CrNi4 (space group No. 87); DFT-LDA; electronic density of states near the Fermi level (within about 0.2 eV): 1.263 states/eV per atom
YPdBi2 (space group No. 129), (100) slab, 6.9 Å thick film; r2SCAN meta-GGA (remark: doubtful); electronic density of states near the Fermi level (within about 0.2 eV): 0.730 states/eV per atom
Pd6AuIn5 (space group No. 71), (001) slab, 13.6 Å thick film; r2SCAN meta-GGA; electronic density of states near the Fermi level (within about 0.2 eV): 0.413 states/eV per atom
Ti5Rh4Pt (space group No. 123), (101) slab, 11.4 Å thick film; r2SCAN meta-GGA; electronic density of states near the Fermi level (within about 0.2 eV): 0.929 states/eV per atom
Co2PtNi2, (10-11)-oriented film, ~9 Å thick, indexed on the ordered crystal's axes, outermost Co replaced by Pd; DFT-LDA; electronic density of states near the Fermi level (within about 0.2 eV): 1.386 states/eV per atom; electron spin polarization in an energy window around EF: -59.90 %; largest single-site spin moment (m_max): 1.766 μ_B
Mg2CoSn (space group P63/mmc), (0001) surface, 8.6 Å film; r2SCAN meta-GGA; electronic density of states near the Fermi level (within about 0.2 eV): 0.465 states/eV per atom
RuCoGa2 (space group No. 225), (110) slab, 4.1 Å thick film; DFT-LDA; electronic density of states near the Fermi level (within about 0.2 eV): 1.321 states/eV per atom; electron spin polarization in an energy window around EF: -58.14 %; largest single-site spin moment (m_max): 1.035 μ_B
TiV2WN2 (space group No. 44); rev-vdW-DF2; electronic density of states near the Fermi level (within about 0.2 eV): 0.801 states/eV per atom
Hf5Zn (space group No. 123), (110) slab, 8.9 Å thick film; DFT-LDA; electronic density of states near the Fermi level (within about 0.2 eV): 1.327 states/eV per atom
Ag3Br2Cl2 (space group P-1), (110) surface, 9.2 Å film; DFT-LDA; electronic density of states near the Fermi level (within about 0.2 eV): 0.371 states/eV per atom
SrMn2C2 (space group No. 139); optPBE-vdW; electronic density of states near the Fermi level (within about 0.2 eV): 0.658 states/eV per atom; electron spin polarization in an energy window around EF: -37.17 %; largest single-site spin moment (m_max): 1.665 μ_B
Sc2NiGa (space group No. 123), (110) slab, 9.1 Å thick film; r2SCAN+rVV10; electronic density of states near the Fermi level (within about 0.2 eV): 0.757 states/eV per atom